Calculations on the reaction In(CH3)2* → InCH3* + CH3* (decomposition of an adsorbed fragment; the group's CH3 moves to a surface In atom that is bonded to its site, and its In atom bonds to a surface In atom that is bonded to its site) at two bonded surface atoms (In-CH3 and P-In(CH3)2) on otherwise clean InP(110) (1.47 nm² cell) with r2SCAN+rVV10 (remark: the surface rearranged as it relaxed) yield a Bader charge on the reacting P atom in the transition state of -1.00 e and a Bader charge on the reacting C atom in the transition state of -0.51 e.